DFT results

* BN (space group F-43m, cubic), native N interstitial, charge 0, spin 1/2, about D2 symmetry, nucleus: B with 4 N at 1.55 to 1.56 Å, 6.03 Å from the atom with the most spin, mean of 4 alike: r2SCAN on HSE06 geometries (remark: in a test radical the isotropic part was over 25% off the all-electron value) isotropic hyperfine parameter a for ¹¹B 2.23 MHz, axial part b of the boron-11 hyperfine tensor (where A∥ = a + 2b) 0.10 MHz
* 4H-SiC (space group P63mc, hexagonal), B-for-C substitution complexed with a B-for-C substitution, 4H polytype, charge +1, spin 1/2, on the quasi-cubic site of C and the quasi-cubic site of C, about C1 symmetry, nucleus: B with 4 Si at 1.94 to 2.12 Å, part of the defect and with the most spin: DFT-HSE06 (remark: probably depends on the cell's size; in a test radical the isotropic part was over 25% off the all-electron value) isotropic hyperfine parameter a for ¹¹B 7.43 MHz, axial part b of the boron-11 hyperfine tensor (where A∥ = a + 2b) 11.1 MHz